InGaZnO₄ (amorphous, low density, 5.53 g/cm³), O atom (bonded to 2 Ga and 1 Zn at 1.84 to 2.02 Å), non-defective cell, melt-quench realization 7
functional: LAK on r2SCAN geometries
remark: such values missed their lab check; a learned potential made the glass
¹⁷O C_Q: 3.76 MHz